Simulation summary

gas-phase dissociative electron attachment e⁻ + AlMe(NHMe) → Al(NHMe) + CH3⁻ by CCSD(T)//ωB97X-D3(BJ) (remark: not checked against measurements) → 0 K thermochemical threshold energy 1.60 eV
amorphous In-Ga-Zn oxide (In:Ga:Zn = 1:3:2), O atom (neighbours Ga at 1.91 Å (which has 4 O), Ga at 1.95 Å (5 O), Zn at 2.20 Å (5 O), In at 2.33 Å (6 O)), defect-free, quenched sample 1, 1 eV broadening, energy scale calibrated to ZnO's measured peak by r²SCAN with a full core hole (remark: such values missed their lab check; a learned potential made the glass) → O K-edge onset energy (σ = 0.25 Mb) 532.40 eV, center of gravity of the O K-edge absorption from 528 to 548 eV 538.25 eV, O K-edge XAS peak position (1st of 4 peaks) 534.4 eV, position of the 2nd of 4 oxygen K-edge absorption peaks 536.8 eV, position of the 3rd of 4 oxygen K-edge X-ray absorption peaks 540.0 eV, 4th peak energy in O K-XANES (of 4 peaks) 546.1 eV
interstitial Cl in a non-crystalline In-Ga-Zn mixed oxide (In:Ga:Zn = 2:2:1 by moles of metal), relative to ½Cl2 with E_F at the conduction band minimum, for a site whose q = -1 configuration is chloride, Cl bridging two In atoms at 2.59 and 2.74 Å by HSE06 (relaxed in HSE06) (remark: a learned potential made the glass; not checked against measurements; one site in one model) → E_f (q = -1) -1.48 eV
ionization equilibrium [TaF4(OH)2]⁻ ⇌ H⁺ + [TaOF4(OH)]²⁻ in water by DLPNO-CCSD(T)/CBS//B3LYP-D4 plus ωB97M-V/SMD solvation with no outer waters and a literature proton hydration energy (remark: the same calculation in ωB97M-V/SMD missed its lab check; the method's mean absolute error on like measurements is 4.4 log units) → dissociation constant (pKa, 25 °C) 8.3
ruthenium [P6_3/mmc], atomic Cl_ads on the (0001) face, B ledge (close-packed, triangular-microfacet riser) in an alternating A/B step train on the (01-19) vicinal plane, not reconstructed, 10.5 Å mean terrace width, one Cl for each 8.1 Å of ledge by RPBE on rescaled PBEsol geometries (remark: not checked against measurements; a single point with large forces left, so relaxing it would change the energy) → E_terrace − E_step (total energies at the most stable site of each kind, positive if the step is preferred) 0.24 eV, change in step formation energy per unit length when Cl moves from a terrace site to a step site -30 meV/Å, log₁₀ of the step/terrace Boltzmann population ratio per site at 25 °C (lowest-energy site of each, dilute limit) 4.1, log₁₀ of the step/terrace Boltzmann population ratio per site at 200 °C (lowest-energy site of each, dilute limit) 2.6, log₁₀ of the step/terrace Boltzmann population ratio per site at 400 °C (lowest-energy site of each, dilute limit) 1.8
interstitial H in a non-crystalline In-Ga-Zn mixed oxide (In:Ga:Zn = 2:3:1 by moles of metal), +1 charge, hydroxyl H on an O linked to Ga at 1.93, 2.17 Å, next O at 2.51 Å from H by r²SCAN (remark: a learned potential made the glass; this method's wavenumbers just missed their lab check) → harmonic O–H bond-stretching wavenumber 3680 cm-1, O–H distance 0.971 Å, Bader charge on H 0.61 e
Ruddlesden-Popper Sr5Ti4O13, stress-free, space group Ccce, the ideal Ruddlesden-Popper cell's axes a ≤ b by DFT-LDA (remark: this method missed its lab check) → lattice constant a 3.848 Å, cell length b 3.848 Å, length of lattice vector c 35.519 Å, V/Z 262.95 Å³
gaseous ZnClI, name: chloroiodozinc by CCSD(T)//ωB97X-D3(BJ) → vertical ionization potential 10.09 eV
amorphous InGaZnO4 cooled from the melt at 270 K/ps, In atom (neighbours O at 2.06, 2.15, 2.19, 2.20, 2.21 and 2.37 Å; nearest metal Ga at 3.09 Å; 3.48 Å from the defect) at interstitial H (charge 0; as H on metal; nearest metals Zn at 1.7 Å, Ga at 2.4 Å, Zn at 2.5 Å, Ga at 2.8 Å and In at 3.0 Å) by r²SCAN (remark: a learned potential made the glass; the structure isn't a minimum in HSE06; this form is never the stable one in HSE06) → integrated s spin density within the atom's PAW sphere -0.001 electrons, n_p↑ − n_p↓ within the atomic PAW sphere -0.001 electrons, d-orbital spin population in the atom's PAW sphere 0.001 electrons
chlorine substituted for cobalt at the Σ11 (113)[1-10] symmetrical tilt grain boundary in fluorite-structured CoSi2, most compressed Co substitutional site, solute coverage 1/0.94 nm⁻² by r²SCAN (remark: not checked against measurements; the solute relaxes over 1 Å off that site) → bulk-to-segregation-site energy difference for the solute, substitutional in bulk CoSi2 as reference (negative = exothermic segregation) 0.67 eV
α-Al2O3 [R-3c], N on O's site, charge -1, no free-carrier scattering, averaged over directions by r²SCAN + T-matrix and Boltzmann transport (remark: this method missed its lab check on dopants that give free carriers; the defect's scattering is probably a little low) → lattice thermal conductivity (LTC) with 1 × 10^17 defects/cm^3 at T = 300 K 39.5 W/m·K, κ_lat(300 K) at a defect concentration of 1×10¹⁸ cm⁻³ 39.5 W/m·K, 300 K lattice thermal conductivity at a defect density of 1E19 cm-3 39.4 W/m·K, phononic thermal conductivity at 300 K with 1 × 10²⁰ defects per cubic centimeter 38.1 W/m·K, phononic thermal conductivity at 300 K with 1 × 10²¹ defects per cubic centimetre 31.8 W/m·K
reaction Ir(MeCp)(cod)* → Ir(MeCp)* + cod* on Ir(111), cod: 1,5-cyclooctadiene by optB88-vdW//rev-vdW-DF2 (remark: this method puts whole depositions too far uphill) → reaction energy with each species adsorbed separately -2.05 eV
the reaction SiClI2* → SiClI* + I* on Si-terminated hexagonal MoSi2(10-11) by RPBE//rev-vdW-DF2 (remark: the surface itself rearranges) → reaction barrier measured from the adsorbed reactant 0.07 eV
gold [Fm-3m], unsupported (100) film with a thickness of 1.86 nm, made, number of atomic layers: 9, T: 300 K, transport axis: [011] by PBEsol + non-self-consistent spin-orbit coupling on rescaled r²SCAN geometries (remark: not checked against measurements) → ballistic conductance per unit width G/W 20.8 G₀/nm, conductance per unit cross-section in the ballistic limit 0.878 ×10¹⁵ S/m², ballistic conductance per unit area relative to bulk 0.958, relative conductivity σ/σ_bulk (constant-τ approximation, same τ for both) 0.884
MeOH adsorbed on a free monolayer of MoS2, with one top S in 16 missing, coverage 0.72 per nm², intact by RPBE-D3//r²SCAN+rVV10 (remark: not checked against measurements) → adsorption energy (negative if bound) -0.29 eV
the gas-phase dissociative ionization e⁻ + POCl3 → POCl2 + Cl⁺ + 2 e⁻ by r²SCAN-D4//ωB97X-D3(BJ) (remark: not checked against measurements) → 0 K thermochemical threshold energy 16.59 eV